DFT results

Crystal & Case & Functional & Remark & Result \\
\hline
bare molybdenum(110) & reaction CH3O3S* + H2 → MeSO3H + H* at a full inhibitor layer of methanesulfonic acid (bound by MeSO3H → CH3SO3* + ½ H2; 5.9 per nm²), 1.54 nm² slab cell, gas phase at 10 Pa & transition-state theory on optB88-vdW//r²SCAN+rVV10 & r2SCAN+rVV10 missed its lab check on layers' densities and losses; with estimated vibrations & Arrhenius activation energy for desorption of the gaseous product at 250 °C 1.24 eV; lg(k_des/s⁻¹) for gaseous product desorption, T = 250 °C 5.6 \\
bare copper(111) & reaction C12H28NSi* + H2 → SiMe2(nOct)(NMe2) + H* at a full inhibitor layer of (dimethylamino)dimethyl(octyl)silane (bound by SiMe2(nOct)(NMe2) → SiC12H28N* + ½ H2; 1.3 per nm²), 1.48 nm² slab cell, gas phase at 10 Pa & transition-state theory on r²SCAN+rVV10 & this method missed its lab check on layers' densities and losses & Arrhenius activation energy for desorption of the gaseous product at 250 °C 1.55 eV; log10 A (s⁻¹) for desorption of the gaseous product at 250 °C 20.2; lg(k_des/s⁻¹) for gaseous product desorption, T = 250 °C 5.3 \\
amorphous Si3N4 with 4.3 F and 4.3 NH per nm² & reaction N-H* + Hf(MeCp)2Me(OMe) → N-Hf(MeCp)2Me* + MeOH (Hf(MeCp)2Me(OMe) = methoxo(methyl)bis(methylcyclopentadienyl)hafnium), 1.16 nm² cell, gas at 10 Pa & transition-state theory on optB88-vdW//r²SCAN+rVV10 & not checked against measurements; its edge-sharing tetrahedra may be unusually reactive; one patch of a glass that a learned potential made; the slab has a lower form; with estimated vibrations & Arrhenius activation energy for desorption of the gaseous product at 250 °C 0.60 eV; lg(k_des/s⁻¹) for gaseous product desorption, T = 250 °C 10.5 \\
W native oxide, modeled as a-WO₃ with 4.1 OH/nm² & reaction Ru(chd)(CO)3 → Ru(chd)(CO)2* + CO (Ru(chd)(CO)3 = tricarbonyl(1,3-cyclohexadiene)ruthenium), 1.46 nm² slab cell, gas phase at 10 Pa & transition-state theory on optB88-vdW//r²SCAN+rVV10 & not checked against measurements; one patch of a glass that a learned potential made & Arrhenius activation energy for desorption of the gaseous product at 250 °C 0.22 eV; lg(k_des/s⁻¹) for gaseous product desorption, T = 250 °C 11.7 \\
a-MoO₃ with 4.1 OH/nm² (Mo native oxide model) & reaction RuCp2 → C10H9Ru* + H* (by C-H scission, and then H2O leaves to the gas, taking the surface's OH with it; RuCp2 = bis(cyclopentadienyl)ruthenium), 1.46 nm² slab cell, gas phase at 10 Pa & transition-state theory on HSE06-D3(BJ)//r²SCAN+rVV10 & not checked against measurements; a structure isn't fully relaxed; its electronic state is in doubt; one patch of a glass that a learned potential made; the path was followed in a higher electronic state; with estimated vibrations & Arrhenius activation energy for desorption of the gaseous product at 250 °C 1.70 eV; lg(k_des/s⁻¹) for gaseous product desorption, T = 250 °C 0.8 \\
H-capped silicon (100)-(2×1) surface, one H on each atom of the dimers & reaction Si-H* + MoO2Cl2 → Si-MoO2Cl* + HCl (with one of its O inserted into a bond of the surface), 1.18 nm² slab cell, gas phase at 10 Pa & transition-state theory on optB88-vdW//r²SCAN+rVV10 & not checked against measurements; a lower, reacted state exists; a structure isn't fully relaxed; other bonds change too; with estimated vibrations & Arrhenius activation energy for desorption of the gaseous product at 250 °C 0.42 eV; lg(k_des/s⁻¹) for gaseous product desorption, T = 250 °C 10.4 \\
hydroxylated m-HfO₂(-111) (2.3 terminal OH/nm², 2.3 bridging OH/nm²) & reaction Mo(CO)6 → Mo(CO)5* + CO, 1.31 nm² slab cell, gas phase at 10 Pa & transition-state theory on r²SCAN+rVV10 & not checked against measurements; with estimated vibrations & Arrhenius activation energy for desorption of the gaseous product at 250 °C 0.61 eV; log10 A (s⁻¹) for desorption of the gaseous product at 250 °C 15.8; lg(k_des/s⁻¹) for gaseous product desorption, T = 250 °C 9.9 \\
rutile SnO₂(110) with 4.7 nm⁻² terminal OH and 4.7 nm⁻² bridging OH & reaction O-H* + HfCl4 → O-HfCl3* + HCl, 1.29 nm² slab cell, gas phase at 10 Pa & transition-state theory on rev-vdW-DF2//r²SCAN+rVV10 & not checked against measurements; sensitive to the slab's thickness & Arrhenius activation energy for desorption of the gaseous product at 250 °C 0.30 eV; lg(k_des/s⁻¹) for gaseous product desorption, T = 250 °C 12.6 \\